Calculated properties

non-crystalline SiO2 with 4.1 surface OH groups per square nanometer, H2O adsorbed on a full inhibitor layer of octylphosphonic acid (bound by OctPO3H2 + OH* → PC8H18O3* + H2O; 4.1 per nm²), 1.45 nm² cell / optB88-vdW//r2SCAN+rVV10 (remark: r2SCAN+rVV10 missed its lab check on layers' densities and losses; one patch of a glass that a learned potential made; the reference surface relaxed to a lower form; the slab has a lower form) / adsorption energy of the intact molecule, negative when bound -0.91 eV
bare W(110), HfCl4 adsorbed on a full inhibitor layer of octylphosphonic acid (bound by OctPO3H2 → PC8H18O3* + ½ H2; 5.4 per nm²), less one molecule per cell,, 1.48 nm² cell / r2SCAN+rVV10 (remark: not checked against measurements; the reference layer relaxed to a lower form) / adsorption energy of the intact molecule, negative when bound -0.39 eV
bare amorphous HfO2, bis(ethylcyclopentadienyl)ruthenium adsorbed, 1.19 nm² cell / r2SCAN+rVV10 (remark: crowded by its periodic images; one patch of a glass that a learned potential made) / adsorption energy of the intact molecule, negative when bound -1.51 eV
clean (100)-oriented TiN surface, bis(N,N'-diisopropylacetamidinato)manganese adsorbed on a full inhibitor layer of aniline (bound by aniline → C6H6N* + ½ H2; 4.5 per nm²), 1.78 nm² cell / optB88-vdW//r2SCAN+rVV10 (remark: not checked against measurements) / adsorption energy of the intact molecule, negative when bound -0.99 eV
amorphous Al2O3 with 7.2 OH per nm², carrying the product of O-H* + MoOF4 → O-MoOF3* + HF, H2 adsorbed, 1.11 nm² cell / optB88-vdW//r2SCAN+rVV10 (remark: not checked against measurements; one patch of a glass that a learned potential made; the slab has a lower form) / adsorption energy of the intact molecule, negative when bound -0.10 eV
Cl(0.5 ML, fourfold hollow)/Cu(100) in a c(2×2) structure, HfCl4 adsorbed, 1.01 nm² cell / rev-vdW-DF2//r2SCAN+rVV10 (remark: not checked against measurements) / adsorption energy of the intact molecule, negative when bound -0.37 eV
bare Mo(110), MoO2Cl2 adsorbed on a full inhibitor layer of benzoic acid (bound by PhCOOH → C7H5O2* + ½ H2; 2.0 per nm²), less one molecule per cell,, 1.54 nm² cell / rev-vdW-DF2//r2SCAN+rVV10 (remark: not checked against measurements) / adsorption energy of the intact molecule, negative when bound -5.09 eV
Ru (0001), bare, bis(cyclopentadienyl)cobalt adsorbed on a full inhibitor layer of acetylacetone (enol) (bound by Hacac → C5H7O2* + ½ H2; 2.5 per nm²), less one molecule per cell,, 1.57 nm² cell / optB88-vdW//r2SCAN+rVV10 (remark: not checked against measurements) / adsorption energy of the intact molecule, negative when bound -1.26 eV